Computed values

At the DFT-r2SCAN level, Li2MgC (space group No. 225) shows a density of 2.09 g/cm³, a cohesive energy Ec of 2.57 eV atom⁻¹ and a N(EF) of 0.012 per eV per atom.

At the r2SCAN+rVV10 level, Rb4MnTeCl4 (space group No. 8) shows a calculated smallest direct band-gap energy Eg,dir of 1.84 eV.

At the r2SCAN+rVV10 level, Ni2Se3S (space group P21) shows a mean atomic volume of 17.9 Å^3/atom.

According to r2SCAN+rVV10, BaPdS6 (space group P42/m) has a formation energy from the elements of -0.74 eV atom⁻¹.

According to DFT-HSE06, Rb2ScSbS4 (space group R-3m) has a calculated smallest direct band-gap energy Eg,dir of 2.32 eV.

According to r2SCAN+rVV10, Bi3GaO6 (space group No. 146) has a density of 9.21 g/cm³, an energy above the lowest-energy combination of other phases of 124 meV atom⁻¹ and a cohesive energy Ec of 4.17 eV atom⁻¹.

At the DFT-r2SCAN level, Th2IrP2 (space group No. 139) shows a mean atomic volume of 22.8 Å^3/atom.

According to DFT-r2SCAN, TbBO3 (space group R-3c) (remark: 4f moments left out) has a net magnetic moment μ of 0.00 μB per atom.